- intermetallic LaCu<sub>4</sub>Al<sub>2</sub> (I4/mmm): r2SCAN lanthanum electric field gradient (V<sub>zz</sub>) -6.42 ×10²¹ V/m², asymmetry parameter η of the La EFG tensor 0.00, La quadrupolar coupling magnitude 32.0 MHz, highest La NQR frequency 6.85 MHz, copper electric field gradient (V<sub>zz</sub>) 1.10 ×10²¹ V/m², asymmetry parameter η of the Cu EFG tensor 0.44